1. gas-phase abstraction Rh(C5H4Et)(CO)2 + OH -> Rh(cyclo[C(CHCH3)CHCHCHCH])(CO)2 + H2O: transition-state theory with Eckart tunneling on PW6B95-D3(BJ)//ωB97X-D3(BJ) (remark: not checked against measurements; overstated, as the saddle lies below the reactants) log10 of the rate constant in cm³ molecule⁻¹ s⁻¹ (100 °C, high-pressure limit) -9.6, log10 of the rate constant in cm³ molecule⁻¹ s⁻¹ (200 °C, high-pressure limit) -10.1, log10 of the rate constant in cm³ molecule⁻¹ s⁻¹ (300 °C, high-pressure limit) -10.6, log10 of the rate constant in cm³ molecule⁻¹ s⁻¹ (400 °C, high-pressure limit) -10.9